Pd5 Pt1 V2 in I4/mmm; PBEsol (remark: not the ground state); formation energy: -0.3 eV per atom
Mg3Cu2Ag3 in P-62m; TPSS (remark: doubtful: it includes the strain energy of another functional's geometry); formation energy: -0.1 eV per atom
Ag2 Ba1 S2 Se1 Sr1 in Cm; PET-OMat-S (machine-learned potential); formation energy: -1.2 eV per atom
ordered CuIn₀.₅Ga₀.₅Se₁.₅S₀.₅ in Cm; HSE06; formation energy: -0.6 eV per atom
ordered Sr₀.₅Ca₀.₅Cu in Amm2; BEEF-vdW; formation energy: -0.2 eV per atom
Ca2PtGaN in P4/mmm; PET-OMat-S (machine-learned potential); formation energy: -0.6 eV per atom
CdZn5Se2Te4 in P3m1; LDA; formation energy: -0.5 eV per atom
Ag1 Al1 Ir1 Mg1 in F4̄3m; PBEsol; formation energy: -0.4 eV per atom
Co3 Ni2 Ru1 in P3m1; HSE06 (remark: doubtful); formation energy: 0.0 eV per atom
Li2 Se3 Sn1 in Imm2; LDA; formation energy: -0.8 eV per atom
Au1 Hf1 Ti2 in P4/mmm; r2SCAN; formation energy: -0.2 eV per atom
Au4 Bi1 In2 P1 in I4/mmm; HSE06 (remark: doubtful: it relaxed to a cell whose proportions differ from the given one's by over 8%); formation energy: 0.1 eV per atom
Te4Sb3AsI4 in Cm; r²SCAN+D3(BJ); formation energy: -0.3 eV per atom
ordered Mg₀.₅Zn₀.₅S₀.₂₅Te₀.₇₅ in Pmm2; SCAN (remark: doubtful: it includes the strain energy of another functional's geometry); formation energy: -0.8 eV per atom
Cu1 Ga1 V2 in Pmmm; PET-MAD-S 1.6 (machine-learned potential); formation energy: -0.1 eV per atom
Cl6 Mg1 Mo1 in R3̄; LDA (remark: doubtful: it includes the strain energy of another functional's geometry); formation energy: -1.4 eV per atom
ordered Cd₀.₆Hg₀.₄Te in R3m; HSE06; formation energy: -0.5 eV per atom
Ca1 Mg1 Pd2 Si2 in P3̄m1; WC (remark: doubtful: it includes the strain energy of another functional's geometry); formation energy: -0.7 eV per atom
Ni5Al in Cmmm; r2SCAN; formation energy: -0.3 eV per atom
SnSbO2I in I4mm; SevenNet-0 (machine-learned potential); formation energy: -1.1 eV per atom
Au6 In1 Sn1 in P6̄m2; GAM (remark: doubtful: it relaxed to a cell whose proportions differ from the given one's by over 8%); formation energy: -0.1 eV per atom
C1 Hf1 Ti1 in Pmn2₁; PBEsol; formation energy: -0.7 eV per atom
Be1 Nb3 Ta2 in R3̄m; r2SCAN; formation energy: 0.2 eV per atom
Ag2 Li1 Nb1 S2 Se2 in P2; LAK; formation energy: -0.8 eV per atom